Formula  Case  Method  Remark  q for all EF within the Si band gap [e]
Si dangling bond (backed by three O) with added NH2 near the interface of SiO2 on Si(110)  4.3 Å into the amorphous SiO2 from interface 2  hybrid DFT (HSE06)  one site in one model; shallow levels aren't counted; a lower structure may be missing  0.00